Simulation summary

Sc$_{2}$Se$_{3}$, Pb$_{Sc}$ center in a sheet, 1/14 substitution by DFT (PBEsol) (remark: doubtful) → electron affinity χ 6.04 eV
HgCd$_{4}$Se$_{2}$Te$_{3}$ (R3m, rhombohedral), (010) face, 9.0 Å thin film by r2SCAN+D3(BJ) → electron affinity χ 4.04 eV